Crystal; Symmetry; System; Method; Remark; Result
GaAlWO6(100); #113; 6.9 Å thick film; PBE0@PBE; -; calculated Eg 4.63 eV
zirconium carbosulfide MAX phase; -; neutral carbon vacancy defect, 32-atom cell, chemical potentials of the pure elements; DFT (PBE); -; formation energy 3.06 eV
HfNiSi; #119; neutral nickel self-interstitial, biaxial ε∥ = -0.75%, (001) plane in the ordered lattice's basis, cell size 24 atoms, μi at pure-element values; DFT (PBE); -; formation energy 0.70 eV
O1-nickel dioxide; -; ultrathin sheet, number of layers: 2; DFT-LDA; -; EA 7.53 eV
ordered MnGa0.5Al0.5(110); #47; 10.9 Å thick film; DFT (PBE); -; "average nearest-neighbor distance 2.617 Å; slab thickness between the outermost nuclei 9.079 Å; smallest interatomic separation 2.606 Å"
rhombohedral boron carbide; #166; gallium incorporated on the carbon sublattice (2-fold site), 1-in-12 replacement; rev-vdW-DF2; doubtful; "total magnetic moment per cell 0.023 Bohr magnetons; largest single-site spin moment (m_max) 0.003 Bohr magnetons"
Mo4Ag; Fmmm; (010) surface, 6.6 Å film; DFT (PBE); -; "average nearest-neighbor distance 2.659 Å; slab thickness between the outermost nuclei 4.691 Å; smallest interatomic separation 2.592 Å"
InAl3PAs3; Cm; Sn substituting for In, 1 in 4; DFT (PBEsol); -; "lattice parameter a 8.147 Å; cell length b 8.083 Å; c lattice constant 7.001 Å; mean dopant-site bond length (CN = 4) 2.646 Å; relative change in mean atomic volume 0.308 %"
ordered In0.6Ga0.2Al0.2P0.2As0.8; #8; -; vdW-DF; doubtful: it includes the strain energy of another functional's geometry; E_f -0.31 eV atom⁻¹
YInN2(110); #123; 7.2 Å thick film; vdW-DF-cx; -; WF 3.70 eV
Sn3STe2; P-3m1; In substituting for Sn (next to 6 Te), 1 in 12; DFT (PBE); -; "lattice parameter a 4.377 Å; c lattice constant 10.80 Å; mean dopant-site bond length (CN = 6) 3.196 Å; relative change in mean atomic volume -0.297 %"
ordered W0.25Mo0.75Te0.75S0.5Se0.75; #6; -; r²SCAN+rVV10; -; CBM effective mass 0.69 m₀
ordered V2CoNiSi1.5Ge0.5; #42; -; BLYP; -; magnetization M 0.15 Bohr magnetons per atom
Al2Cu(0001); #164; 6.2 Å thick film; DFT (PBE); doubtful; density of states within about 0.2 eV of the Fermi energy 0.399 states/eV per atom
Sn2GeSeTe2(010); #11; 6.5 Å thick film; DFT (PBE); -; surface energy γ 0.27 J/m^2
ScBiO3; #161; zirconium incorporated on the scandium sublattice, 1-in-6 replacement; PET-OMat-S (machine-learned potential); -; substitution energy E_sub 0.39 eV